[optB88-vdW] SbNbSe4 (space group P2/m, monoclinic), 2D slab, 2 layers: work function = 5.44 eV